According to PET-OMat-S (machine-learned potential), orthorhombic La₅YIn₆ intermetallic (#71) (remark: without LO-TO splitting) has a top optical phonon of 141 cm-1.
At the HSE06 hybrid DFT level, the (11-20) surface of MgCd2SSe2 (P3m1) (7.8 Å film) (remark: doubtful: it includes the strain energy of another functional's geometry) shows a surface energy of 0.48 J/m2.
At the r2SCAN meta-GGA level, the (110) surface of Ca3ZrPd4 (P4/mmm) (7.2 Å film) (remark: doubtful) shows a density of states within about 0.2 eV of the Fermi level of 0.488 states/eV per atom.
According to HSE12, tetragonal V₂CrMn intermetallic (#123) has a density of states within about 0.4 eV of the Fermi level of 0.453 states/eV per atom.